First-principles data

Q: What does DFT-PBEsol give for Cd2MgO4Zn [Cm, #8]?
A: The mean bond length between the O site and its 4 nearest neighbours is 2.092 Å.

Task: estimate the DFT-PBEsol result for CdMgO4Zn2 [Cm, #8].
Answer: mean bond length between the O site and its 4 nearest neighbours 2.035 Å

Q: What does DFT-PBEsol give for CdHg2O6Zn3 [Cm, #8]?
A: The mean bond length between the O site and its 4 nearest neighbours is 2.113 Å.